amorphous SiO2 with 4.1 Si-CH3 per nm², surface Si atom (bonded to 2 O and C, and to O of the adsorbate; 0.4 Å below the adsorbate-free surface's top heavy atom) beside reacted Hf(OiPr)4 (split into C9H21HfO3 (on O) and C3H7O (on Si)), coverage 0.34 per nm² by r²SCAN ΔSCF on r²SCAN+rVV10 geometries (remark: its lab check passed, but had no case like this; one small patch, and a learned potential made the glass; other products may be lower) => core-level Si 2p3/2 binding energy (from the vacuum level of the adsorbate-free surface, calibrated to one measured line) 107.38 eV, core-level Si 2p3/2 binding-energy shift (relative to the substrate's own line) -0.71 eV, initial-state part of the Si 2p3/2 shift (relative to the substrate's own line) -0.58 eV, final-state (screening) part of the Si 2p3/2 shift (relative to the substrate's own line) -0.13 eV
bare (100) face of MgO, Si atom (bonded to 4 O, and to O of the surface) of intact adsorbed Si(OEt)4, coverage 0.71 × 10¹⁴ cm⁻² by PBEsol ΔSCF on r²SCAN+rVV10 geometries (remark: its lab check passed, but had no case like this) => core-level Si 2p3/2 binding energy (from the vacuum level of the adsorbate-free surface, calibrated to one measured line) 106.91 eV
bare β-Si3N4(0001), surface Si atom (bonded to 3 N, and to F of the adsorbate; 0.2 Å below the adsorbate-free surface's top heavy atom; Si-N 1.68 to 1.77 Å, Si-adsorbate F 1.57 Å; one of 3 alike) beside reacted octafluorocyclobutane (split into C4F5 (on N and Si) and 3 × F (on Si)), coverage 0.67 per nm² by PBEsol ΔSCF on r²SCAN+rVV10 geometries (remark: its lab check passed, but had no case like this; the surface is metastable, as it has a lower form; other products may be lower) => core-level Si 2p3/2 binding energy (from the vacuum level of the adsorbate-free surface, calibrated to one measured line) 106.56 eV, core-level Si 2p3/2 binding-energy shift (relative to the substrate's own line) -0.16 eV
uncovered (0001) face of ruthenium, Si atom (bonded to 2 H and 2 N) of intact adsorbed SiH2(NHtBu)2, coverage 0.63 × 10¹⁴ cm⁻² by RPBE ΔSCF on r²SCAN+rVV10 geometries (remark: its lab check passed, but had no case like this; at best metastable, as a reacted form is lower) => core-level Si 2p3/2 binding energy (from the Fermi level, calibrated to one measured line) 100.93 eV
bare m-HfO2(-111) surface, Si atom (in C4H13N2Si; bonded to H and 2 N, and to O of the surface) of the adsorbed product of the step SiH(NMe2)3 → SiH(NMe2)2* + NMe2*, coverage 0.76 × 10¹⁴ cm⁻² by HSE06 ΔSCF on r²SCAN+rVV10 geometries (remark: its lab check passed, but had no case like this; the product may have lower forms) => core-level Si 2p3/2 binding energy (from the vacuum level of the adsorbate-free surface, calibrated to one measured line) 107.61 eV
clean (100) surface of silicon with p(2×2) ordering of buckled dimers, surface Si atom (bonded to 3 Si, and to O of the adsorbate; 0.3 Å below the adsorbate-free surface's top heavy atom; one of 2 alike) beside reacted RuO4 (inserted into a surface Si-Si bond), coverage 0.85 × 10¹⁴ cm⁻² by HSE06 ΔSCF on r²SCAN+rVV10 geometries (remark: its lab check passed, but had no case like this; other products may be lower) => core-level Si 2p3/2 binding energy (from the vacuum level of the adsorbate-free surface, calibrated to one measured line) 104.50 eV, core-level Si 2p3/2 binding-energy shift (relative to the substrate's own line) 0.20 eV
p(2×2) asymmetric-dimer phase of clean Si0.5Ge0.5(100), Si atom (in SiH3; bonded to 3 H, and to Ge of the surface) of reacted trisilylamine (split into SiH3 (on Ge) and H6NSi2 (on Si)), coverage 0.82 × 10¹⁴ cm⁻² by HSE06 ΔSCF on r²SCAN+rVV10 geometries (remark: its lab check passed, but had no case like this; one random arrangement of the alloy; other products may be lower) => core-level Si 2p3/2 binding energy (from the vacuum level of the adsorbate-free surface, calibrated to one measured line) 105.10 eV, core-level Si 2p3/2 binding-energy shift (relative to the substrate's own line) 0.88 eV
uncovered (111) face of palladium, Si atom (in Cl3Si; bonded to 3 Cl, and to 3 Pd of the surface) of reacted SiCl4 (split into Cl3Si (on Pd) and Cl (on Pd)), coverage 0.95 × 10¹⁴ cm⁻² by r²SCAN ΔSCF on r²SCAN+rVV10 geometries (remark: its lab check passed, but had no case like this; other products may be lower) => core-level Si 2p3/2 binding energy (from the Fermi level, calibrated to one measured line) 101.07 eV
clean NiSi(010) slab (Miller indices referred to the Pnma cell with b shortest), surface Si atom (bonded to 4 Ni and Si, and to Pt of the adsorbate; 0.1 Å above the adsorbate-free surface's top heavy atom) beside reacted Pt(MeCp)Me3 (split into C2H6Pt (on Ni and Si), C6H7 (on Ni and Si) and CH3 (on Si)), coverage 0.89 × 10¹⁴ cm⁻² by RPBE ΔSCF on r²SCAN+rVV10 geometries (remark: its lab check passed, but had no case like this; the thin slab distorts; the surface is metastable, as it has a lower form; other products may be lower) => core-level Si 2p3/2 binding energy (from the Fermi level, calibrated to one measured line) 99.09 eV, core-level Si 2p3/2 binding-energy shift (relative to the substrate's own line) -0.59 eV
ZrO2(-111) (monoclinic, hydroxylated, bridging OH at 4.5 nm⁻²), Si atom (bonded to 3 H and N, and to 2 O of the surface) of intact adsorbed trisilylamine, coverage 0.75 × 10¹⁴ cm⁻² by HSE06 ΔSCF on r²SCAN+rVV10 geometries (remark: its lab check passed, but had no case like this) => core-level Si 2p3/2 binding energy (from the vacuum level of the adsorbate-free surface, calibrated to one measured line) 105.62 eV
distorted form of the adsorbate-free c-TaN(100) surface, Si atom (bonded to 3 H and N, and to N of the surface) of intact adsorbed SiH3(NiPr2), coverage 0.65 × 10¹⁴ cm⁻² by r²SCAN ΔSCF on r²SCAN+rVV10 geometries (remark: its lab check passed, but had no case like this; the thin slab distorts; the surface is metastable, as it has a lower form; the slab is probably too thin, so it may be 0.4 eV off; at best metastable, as a reacted form is lower) => core-level Si 2p3/2 binding energy (from the Fermi level, calibrated to one measured line) 101.79 eV
bare (111) face of Cu2O, Si atom (in ClH2Si; bonded to 2 H and Cl, and to O of the surface) of reacted SiH2Cl2 (split into ClH2Si (on Cu and O) and Cl (on Cu)), coverage 0.81 × 10¹⁴ cm⁻² by r²SCAN ΔSCF on r²SCAN+rVV10 geometries (remark: its lab check passed, but had no case like this; another termination may be more stable; the surface is metastable, as it has a lower form; includes a rearrangement of the slab; other products may be lower; less sure, as electrons probably drifted into a level that the hole pulls down) => core-level Si 2p3/2 binding energy (from the vacuum level of the adsorbate-free surface, calibrated to one measured line) 107.38 eV
bare (110) face of GaAs, Si atom (in Cl5Si2; bonded to 2 Cl and Si, and to As of the surface) of reacted Si2Cl6 (split into Cl5Si2 (on As) and Cl (on Ga)), coverage 0.74 × 10¹⁴ cm⁻² by PBEsol ΔSCF on r²SCAN+rVV10 geometries (remark: its lab check passed, but had no case like this; other products may be lower) => core-level Si 2p3/2 binding energy (from the vacuum level of the adsorbate-free surface, calibrated to one measured line) 106.85 eV
bare (100) face of TiN, Si atom (in Cl3Si; bonded to 3 Cl, and to Ti of the surface; one of 2 alike) of the adsorbed product of the step Si2Cl6 → SiCl3* + SiCl3* (SiCl3 = trichlorosilyl), coverage 0.86 × 10¹⁴ cm⁻² by r²SCAN ΔSCF on r²SCAN+rVV10 geometries (remark: its lab check passed, but had no case like this; the product may have lower forms) => core-level Si 2p3/2 binding energy (from the Fermi level, calibrated to one measured line) 101.96 eV
Ir(111) with a quarter monolayer of O adsorbed at fcc hollows in a (2×2) pattern, Si atom (in C2H7NSi; bonded to H and N, and to O and Ir of the surface) of reacted SiH3(NMe2) (split into C2H7NSi (on Ir and O), H (on Ir) and OH (with O from the slab, with no bond to the surface)), coverage 0.98 × 10¹⁴ cm⁻² by PBEsol ΔSCF on r²SCAN+rVV10 geometries (remark: its lab check passed, but had no case like this; other products may be lower) => core-level Si 2p3/2 binding energy (from the Fermi level, calibrated to one measured line) 100.26 eV
uncovered (0001) face of rhenium, Si atom (in C3H9Si; bonded to 3 C, and to 3 Re of the surface) of the adsorbed product of the step SiMe3(NMe2) → SiMe3* + NMe2*, coverage 0.95 × 10¹⁴ cm⁻² by PBEsol ΔSCF on r²SCAN+rVV10 geometries (remark: its lab check passed, but had no case like this; the product may have lower forms) => core-level Si 2p3/2 binding energy (from the Fermi level, calibrated to one measured line) 99.88 eV